{"compound": "Ba2Mg15Al2", "space_group": "R-3m, rhombohedral", "method": "r²SCAN", "real part of the dielectric constant at a wavelength of 633 nm": -24, "imaginary permittivity ε″ at 633 nm": 22}